Calculated properties

bare a-HfO2, reaction [C6H5N]H* + Hf(NMe2)4 → [C6H5N]Hf(NMe2)3* + HNMe2 (Hf(NMe2)4 = tetrakis(dimethylamido)hafnium) at a full inhibitor layer of aniline (bound by aniline → C6H6N* + H*; 1.7 per nm²), 1.19 nm² cell, gas at 10 Pa by transition-state theory on HSE06-D3(BJ)//r2SCAN+rVV10 (remark: not checked against measurements; one patch of a glass that a learned potential made; with estimated vibrations) => log10 of the net turnover frequency in s⁻¹ at 150 °C, neglecting competing reactions -11.3, log10 of the net turnover frequency in s⁻¹ at 250 °C, neglecting competing reactions -8.4, log10 of the net turnover frequency in s⁻¹ at 350 °C, neglecting competing reactions -8.0
pristine (100) surface of TiN, reaction Ru(cymene)(chd) → Ru(cymene)* + chd* (Ru(cymene)(chd) = (1,3-cyclohexadiene)(p-cymene)ruthenium) at a full inhibitor layer of butanethiol (bound by BuSH → C4H9S* + ½ H2; 5.6 per nm²), 1.78 nm² cell, gas at 10 Pa by transition-state theory on r2SCAN+rVV10 (remark: not checked against measurements; a structure isn't fully relaxed; a surface atom is drawn up, over an unknown barrier; from a constrained structure, not a true saddle; its electronic state is in doubt; the final products' energy is unknown; the inhibitors move aside, over an unknown barrier; the reference layer relaxed to a lower form; the top may be a constrained point on the way into the layer; with estimated vibrations) => log10 of the net turnover frequency in s⁻¹ at 150 °C, neglecting competing reactions -99.7, log10 of the net turnover frequency in s⁻¹ at 250 °C, neglecting competing reactions -81.1, log10 of the net turnover frequency in s⁻¹ at 350 °C, neglecting competing reactions -68.5
amorphous SiO2 with 4.1×10¹⁴ OH/cm², reaction O-H* + HfCl4 → O-HfCl3* + HCl at a full inhibitor layer of phenylphosphonic acid (bound by PhPO3H2 + OH* → PC6H6O3* + H2O; 3.4 per nm²), less one molecule per cell,, 1.45 nm² cell, gas at 10 Pa by transition-state theory on ωB97M-V//r2SCAN+rVV10 (remark: not checked against measurements; one patch of a glass that a learned potential made; the slab has a lower form; with estimated vibrations) => log10 of the net turnover frequency in s⁻¹ at 150 °C, neglecting competing reactions -3.6, log10 of the net turnover frequency in s⁻¹ at 250 °C, neglecting competing reactions -0.4, log10 of the net turnover frequency in s⁻¹ at 350 °C, neglecting competing reactions 1.8
Mo(110), with half a layer of O in threefold hollows (2×1), reaction [C2H6N]* + Ru(EtCp)2 → EtCp* + [C2H6N]Ru(EtCp) (Ru(EtCp)2 = bis(ethylcyclopentadienyl)ruthenium) at a full inhibitor layer of (dimethylamino)trimethylsilane (bound by SiMe3(NMe2) → SiC3H9* + C2H6N*; 1.1 per nm²), 1.82 nm² cell, gas at 10 Pa by transition-state theory on r2SCAN+rVV10 (remark: not checked against measurements; a structure isn't fully relaxed; from a constrained structure, not a true saddle; the products lie above the transition state; with estimated vibrations) => log10 of the net turnover frequency in s⁻¹ at 150 °C, neglecting competing reactions -33.9, log10 of the net turnover frequency in s⁻¹ at 250 °C, neglecting competing reactions -26.8, log10 of the net turnover frequency in s⁻¹ at 350 °C, neglecting competing reactions -22.0
bare W(110), reaction Hf(NMe2)4 → C8H23HfN4* + H* (by C-H scission; Hf(NMe2)4 = tetrakis(dimethylamido)hafnium) at a full inhibitor layer of butyltrihydroxysilane (bound by Si(nBu)(OH)3 → SiC4H11O3* + ½ H2; 5.4 per nm²), less one molecule per cell,, 1.48 nm² cell, gas at 10 Pa by transition-state theory on optB88-vdW//r2SCAN+rVV10 (remark: not checked against measurements; from a constrained structure, not a true saddle; the final products' energy is unknown; the reference layer relaxed to a lower form; with estimated vibrations) => log10 of the net turnover frequency in s⁻¹ at 150 °C, neglecting competing reactions -60.0, log10 of the net turnover frequency in s⁻¹ at 250 °C, neglecting competing reactions -49.8, log10 of the net turnover frequency in s⁻¹ at 350 °C, neglecting competing reactions -42.9
clean Ru(0001), reaction HfCl4 → HfCl3* + Cl* at a full inhibitor layer of (dimethylamino)dimethyl(octyl)silane (bound by SiMe2(nOct)(NMe2) → SiC12H28N* + ½ H2; 1.9 per nm²), less one molecule per cell,, 1.57 nm² cell, gas at 10 Pa by transition-state theory on rev-vdW-DF2//r2SCAN+rVV10 (remark: not checked against measurements; from a constrained structure, not a true saddle; the inhibitors move aside, over an unknown barrier; the rate leaves out the wait in a deeper state, so may be far too fast; the reference layer relaxed to a lower form; the top may be a constrained point on the way into the layer; with estimated vibrations) => log10 of the net turnover frequency in s⁻¹ at 150 °C, neglecting competing reactions 4.1, log10 of the net turnover frequency in s⁻¹ at 250 °C, neglecting competing reactions 4.0, log10 of the net turnover frequency in s⁻¹ at 350 °C, neglecting competing reactions 3.7
H-terminated Si0.5Ge0.5(100)-(2×1) (one H per dimer atom), reaction Ge-H* + Si3H8 → Ge-SiH3* + SiH3(SiH3), 1.22 nm² cell, gas at 10 Pa by transition-state theory on HSE06-D3(BJ)//r2SCAN+rVV10 (remark: r2SCAN+rVV10 missed its lab check on sticking probabilities; one random arrangement of the alloy; with estimated vibrations) => log10 of the net turnover frequency in s⁻¹ at 150 °C, neglecting competing reactions -18.6, log10 of the net turnover frequency in s⁻¹ at 250 °C, neglecting competing reactions -15.2, log10 of the net turnover frequency in s⁻¹ at 350 °C, neglecting competing reactions -12.9, log10 of the net turnover frequency in s⁻¹ at 450 °C, neglecting competing reactions -11.2
clean Cu(111), reaction CoCp(CO)2 → Co(C5H5)(CO)* + CO* (CoCp(CO)2 = dicarbonyl(cyclopentadienyl)cobalt) at a full inhibitor layer of acetylacetone (enol) (bound by Hacac → C5H7O2* + ½ H2; 2.7 per nm²), 1.48 nm² cell, gas at 10 Pa by transition-state theory on r2SCAN+rVV10 (remark: not checked against measurements; a higher saddle may lie on the way; the inhibitors move aside, over an unknown barrier; the product can fall back, so it assumes a further step that takes 1 s; with estimated vibrations) => log10 of the net turnover frequency in s⁻¹ at 150 °C, neglecting competing reactions -2.5, log10 of the net turnover frequency in s⁻¹ at 250 °C, neglecting competing reactions -4.5, log10 of the net turnover frequency in s⁻¹ at 350 °C, neglecting competing reactions -5.9
bare cubic-phase TaN(100) with a distortion, reaction MoO2Cl2 → MoO2Cl* + Cl* at a full inhibitor layer of aniline (bound by aniline → C6H6N* + ½ H2; 3.9 per nm²), less one molecule per cell,, 1.54 nm² cell, gas at 10 Pa by transition-state theory on optB88-vdW//r2SCAN+rVV10 (remark: not checked against measurements; from a constrained structure, not a true saddle; its electronic state is in doubt; the ideal slab's distortion is peculiar to this cell; with estimated vibrations) => log10 of the net turnover frequency in s⁻¹ at 250 °C, neglecting competing reactions 4.2, log10 of the net turnover frequency in s⁻¹ at 400 °C, neglecting competing reactions 4.1, log10 of the net turnover frequency in s⁻¹ at 550 °C, neglecting competing reactions 4.0
clean Co(0001), reaction Hf(MeCp)2Me2 → Hf(MeCp)Me2* + MeCp* (Hf(MeCp)2Me2 = dimethylbis(methylcyclopentadienyl)hafnium), 1.47 nm² cell, gas at 10 Pa by transition-state theory on optB88-vdW//r2SCAN+rVV10 (remark: r2SCAN+rVV10 missed its lab check on sticking probabilities; crowded by its periodic images; from a constrained structure, not a true saddle; with estimated vibrations) => log10 of the net turnover frequency in s⁻¹ at 150 °C, neglecting competing reactions -1.3, log10 of the net turnover frequency in s⁻¹ at 250 °C, neglecting competing reactions -1.6, log10 of the net turnover frequency in s⁻¹ at 350 °C, neglecting competing reactions -1.7, log10 of the net turnover frequency in s⁻¹ at 450 °C, neglecting competing reactions -1.8
clean Pt(111), reaction Ru(tmm)(CO)3 → Ru(tmm)(CO)2* + CO* (Ru(tmm)(CO)3 = tricarbonyl(trimethylenemethane)ruthenium) at a full inhibitor layer of butylphosphonic acid (bound by BuPO3H2 → PC4H10O3* + ½ H2; 4.8 per nm²), less one molecule per cell,, 1.67 nm² cell, gas at 10 Pa by transition-state theory on rev-vdW-DF2//r2SCAN+rVV10 (remark: not checked against measurements; from a constrained structure, not a true saddle; the reference layer relaxed to a lower form; the top may be a constrained point on the way into the layer; with estimated vibrations) => log10 of the net turnover frequency in s⁻¹ at 150 °C, neglecting competing reactions -20.8, log10 of the net turnover frequency in s⁻¹ at 250 °C, neglecting competing reactions -17.1, log10 of the net turnover frequency in s⁻¹ at 350 °C, neglecting competing reactions -14.6
Cu2O(100) with 5.6 bridging OH per nm² (a model of copper's native oxide), carrying the product of O-H* + Ru(EtCp)(NC4H4) → O-Ru(EtCp)* + pyrrole, reaction Ru(EtCp)* + H2 → RuH* + EtCpH, 1.43 nm² cell, gas at 10 Pa by transition-state theory on r2SCAN+rVV10 (remark: not checked against measurements; a spin crossing wasn't calculated; the precursor's own reaction is doubtful; the product can fall back, so it assumes a further step that takes 1 s; with estimated vibrations) => log10 of the net turnover frequency in s⁻¹ at 150 °C, neglecting competing reactions -14.8, log10 of the net turnover frequency in s⁻¹ at 250 °C, neglecting competing reactions -14.1, log10 of the net turnover frequency in s⁻¹ at 350 °C, neglecting competing reactions -12.9, log10 of the net turnover frequency in s⁻¹ at 450 °C, neglecting competing reactions -10.1